Computed values

thermal AB-cycle ALD of NiAl (A = NiCl2, B = AlH(CH3)2) on Al/Ni-terminated NiAl(110), doses: 10 Pa for 2 s then 100 Pa for 10 s, with 5 s purges by a mean-field microkinetic model on RPBE//rev-vdW-DF2 (worse than guessing on published processes) (remark: this model missed its lab check; growth may be false or begin too cold, as the functionals may put it too far downhill; growth from the precursor alone may be false; saturation is unsure, as dense layers rebuild the surface; self-limited growth, off the film's composition) => net Ni growth per cycle (200 °C) 10 atoms/nm²
thermal ALD of Ni on Ni(111) from NiCp2, then chd, doses: 10 Pa for 2 s then 100 Pa for 10 s, with 5 s purges, chd: 1,3-cyclohexadiene by a mean-field microkinetic model on optB88-vdW//rev-vdW-DF2 (worse than guessing on published processes) (remark: this model missed its lab check; the model has no sink for the precursor's carbon, so any that stays limits growth; self-limited growth, with solid C favoured) => net Ni growth per cycle (100 °C) 1.4 atoms/nm², net Ni growth per cycle (200 °C) 1.1 atoms/nm², net Ni growth per cycle (300 °C) 1.3 atoms/nm², net Ni growth per cycle (400 °C) 1.1 atoms/nm²
thermal ALD of NiSi on Ni/Si-terminated NiSi(010) (axes b < a < c) from Ni(CO)4, then SiH4, then H2, doses: 10 Pa for 2 s then 100 Pa for 10 s then 100 Pa for 10 s, with 5 s purges by a mean-field microkinetic model on RPBE//rev-vdW-DF2 (worse than guessing on published processes) (remark: this model missed its lab check; growth from the precursor alone may be false; the model has no sink for the precursor's carbon, so any that stays limits growth; saturation is unsure, as dense layers rebuild the surface; no growth of NiSi; that may be false, as this functional puts deposition too far uphill) => net Ni growth per cycle (100 °C) 0.096 atoms/nm², net Si growth per cycle (100 °C) 0.19 atoms/nm², net Ni growth per cycle (200 °C) 0.12 atoms/nm², net Si growth per cycle (200 °C) 0.24 atoms/nm²
thermal ALD of Ni2Si on Ni-terminated δ-Ni2Si(100) (axes b < a < c) from Ni(Me-amd)2, then SiH3N(CH3)2, doses: 10 Pa for 2 s then 100 Pa for 10 s, with 5 s purges, Me-amd: N,N'-dimethylacetamidinate by a mean-field microkinetic model on optB88-vdW//rev-vdW-DF2 (worse than guessing on published processes) (remark: this model missed its lab check; growth from the precursor alone may be false; the precursor already loosens a ligand as it lands; the model has no sink for the precursor's carbon, so any that stays limits growth; saturation is unsure, as dense layers rebuild the surface; unlimited, CVD-like growth from an endless supply of gas, off the film's composition) => net Ni growth per cycle (100 °C) 400 atoms/nm², net Si growth per cycle (100 °C) 790 atoms/nm²